| crystal | symmetry | case | theory | result |
|---|---|---|---|---|
| Zr₅Al₃N | P6₃/mcm | (101̄2) face | r2SCAN meta-GGA | surface formation energy 1.86 J m⁻² |
| Mn₂Ga₃ | P3̄m1 | double counting: fixed, bands: r2scan, kelvin: 600 | r2SCAN+DMFT at 600 K with a fixed double counting, paramagnetic | DMFT-calculated electronic gap of the paramagnet 0.0 eV; maximum persistent local magnetic moment along one axis in the paramagnetic state (DMFT) 2.70 μB; maximum root-mean-square z component of the instantaneous local moment in DMFT 3.10 μB |
| SrCaGe | Pnma | - | r2SCAN meta-GGA | calculated band gap Eg 0.74 eV |
| Mg3GaN | Pm-3m | - | r2SCAN meta-GGA | bulk elastic modulus 81 GPa |